First-principles data

gas-phase dissociative ionization e⁻ + ZnMe(SiCl3) → ZnMe⁺ + SiCl3 + 2 e⁻
functional: r2SCAN-D4//ωB97X-D3(BJ)
remark: not checked against measurements
0 K thermochemical threshold energy: 10.34 eV

gas-phase dissociative electron attachment e⁻ + Hf(MeCp)2Me(OMe) → Hf(MeCp)Me(OMe)⁻ + MeCp
functional: PBE0-D3(BJ)//ωB97X-D3(BJ)
remark: not checked against measurements
0 K thermochemical threshold energy: 3.81 eV

the gas-phase dissociative ionization e⁻ + PCl2(NEt2) → PCl2 + NEt2⁺ (rearranged) + 2 e⁻
functional: B2GP-PLYP-D3(BJ)//ωB97X-D3(BJ)
remark: not checked against measurements
0 K thermochemical threshold energy: 8.16 eV

the gas-phase ion-pair formation e⁻ + CF3OO → CF3O⁻ + O⁺ + e⁻, parent molecule: trifluoromethylperoxyl radical
functional: PBE0-D3(BJ)//ωB97X-D3(BJ)
remark: not checked against measurements
0 K thermochemical threshold energy: 12.13 eV

the gas-phase ion-pair formation e⁻ + RhCp(SMe2) → RhCp⁻ + Me2S⁺ + e⁻
functional: B2GP-PLYP-D3(BJ)//ωB97X-D3(BJ)
remark: not checked against measurements; a ground state's spin is unsure
0 K thermochemical threshold energy: 9.34 eV

gas-phase dissociative electron attachment e⁻ + HMe-amd → CH3NHC(CH3)NCH2 + H⁻, parent molecule: N,N'-dimethylacetamidine
functional: ωB97M-V//ωB97X-D3(BJ)
remark: not checked against measurements
0 K thermochemical threshold energy: 2.89 eV

the gas-phase dissociative ionization e⁻ + Si2H5(NiPr2) → SiH3SiH2N(CH(CH3)2)CHCH3 + CH3⁺ + 2 e⁻, parent molecule: (diisopropylamino)disilane
functional: CCSD(T)//ωB97X-D3(BJ)
remark: not checked against measurements
0 K thermochemical threshold energy: 13.22 eV

gas-phase dissociative electron attachment e⁻ + InMe2(GeH3) → InMe(GeH3) + CH3⁻
functional: ωB97M-V//ωB97X-D3(BJ)
remark: not checked against measurements
0 K thermochemical threshold energy: 2.64 eV